Computed values

FeAsS (P2_1/c), bromine-on-sulfur substitution (BrS), at the allowed chemical potentials that minimize its formation energy / r2SCAN with HSE06 band edges / formation energy with Fermi level in mid gap 2.23 eV
HoFe2Ge2 (I4/mmm), (1 0 1) surface, terminated by a half layer of Ho, with Fe beneath / r²SCAN (remark: 4f moments left out) / moment within spheres of topmost atoms (Fe) 2.61 μB
GaN, cobalt hopping between interstitial positions, q = +1, unpaired electrons: 2 / HSE (remark: this method missed its lab check) / migration barrier (within the (0 0 1) plane) 1.24 eV
BaSn (Cmcm), (0 1 0) surface, Ba-terminated, with Sn beneath / r²SCAN / work function 1.75 eV
Tl4ThSe4 (C2/m) / r2SCAN+rVV10 / volume 31.1 Å³/atom
Sr2W2N5 (C2/m), (0 1 0) surface, Sr2W2N5-terminated, with Sr2W2N5 beneath / r²SCAN / work function 2.39 eV
ZrAuGa (P-6m2), (10-11) surface, terminated by a half layer of Au, with Zr beneath / r²SCAN / work function 3.99 eV
Yb(H2PO2)3 (C2/m), (1 0 0) surface, H-terminated, with 2 H, H and P beneath / r2SCAN+rVV10 / cleavage energy 21.7 meV/Å² / tensile surface stress averaged over directions 0.0 N/m
Sr3Cr2O8 (R-3m), (01-15) surface, ending in O over 2 O / r²SCAN / moment within spheres of topmost atoms (Cr) 0.65 μB
Ca4Nb2O9 (P2_1/c), chlorine-on-oxygen substitution (ClO), at (0.17, 0.17, 0.55) on a 4e lattice site / r2SCAN with HSE06 band edges (remark: further charges may be stable) / unpaired electrons (charge +1) 0.00 / unpaired electrons (charge 0) 1
CaC2O4 (Pmna), C vacancy, site 4h at 0 0.43 0.93 / r2SCAN with HSE06 band edges / emission width at 300 K (electron capture at charge +1) 0.98 eV
ThOSe (P4/nmm), F on O's site, in the growth that favours it most / r2SCAN with HSE06 band edges (remark: Its formation energy is below zero at every Fermi level, so either the crystal takes up this defect in bulk, or a competing phase that would limit it isn't listed) / formation energy with Fermi level at valence band top (charge +1) -1.86 eV / formation energy with Fermi level at valence band top (charge 0) -0.27 eV
LiGeBO4 (I-4), antimony-on-germanium substitution (SbGe) / HSE (remark: further charges may be stable) / transition level above valence band (+1/-1) 3.98 eV / transition level below conduction band (+1/-1) 2.80 eV
Fe14CoAl (Cmmm), (1 1 0) surface, Fe3Al-terminated, with 4 Fe beneath and, on the other side, terminated by 4 Fe, with Fe3Co beneath / r²SCAN / mean surface energy 2.56 J/m² / mean tensile surface stress averaged over directions 2.1 N/m
Sr3P14 (P21/c), Si on P's site, site 4e at 0.38 0.71 0.73 / r2SCAN with HSE06 band edges (remark: further charges may be stable) / zero phonon line (electron capture at charge 0) 1.74 eV / relaxation energy (electron capture at charge 0) 0.54 eV / mean phonon energy (electron capture at charge 0) 31 meV / lower bound on the Huang Rhys factor (electron capture at charge 0) 17.4 / classical barrier to nonradiative capture (electron capture at charge 0) 0.66 eV / emission peak if radiative (electron capture at charge 0) 1.20 eV
CaY2S4 (Pnma), neutral vacancy on the sulfur sublattice (VS), 4c position, (x, y, z) = (0.03, 0.25, 0.88), sulfur-rich environment / r²SCAN / unrelaxed formation energy 5.01 eV